1. orthorhombic zirconium titanium aluminum phosphide ZrTi$_{5}$AlP$_{2}$ in Amm2, #38: r2SCAN+SOC (remark: doubtful: it includes the strain energy of another functional's geometry) E$_{form}$ -0.75 eV/atom
2. monoclinic lanthanum zinc germanide LaZnGe$_{2}$ in P2$_{1}$/m, #11: SevenNet-0 (machine-learned potential) E$_{form}$ -0.60 eV/atom
3. rhombohedral zirconium chromium selenide Zr$_{3}$CrSe$_{6}$ in R$\bar{3}$, #148: DFT-LDA (remark: doubtful: it includes the strain energy of another functional's geometry) E$_{form}$ -1.16 eV/atom
4. tetragonal intermetallic MnFe$_{5}$Ga$_{4}$ in P4/mmm, #123: HSE06 hybrid DFT (remark: doubtful: the cell isn't fully relaxed) E$_{form}$ 0.07 eV/atom
5. SnPt2Se6 in C2/m: DFT-LDA (remark: doubtful: it includes the strain energy of another functional's geometry) E$_{form}$ -0.36 eV/atom
6. rhombohedral sodium copper telluride NaCu$_{3}$Te$_{2}$ in R$\bar{3}$m, #166: DFT (PBEsol) (remark: doubtful: this method may have relaxed the cell to another structure than the given one) E$_{form}$ -0.22 eV/atom
7. Na2HCl in P4/mmm: r2SCAN meta-GGA E$_{form}$ -1.12 eV/atom
8. Cu2CdSiSe2Te2 in Fmm2: DFT (PBEsol) E$_{form}$ -0.23 eV/atom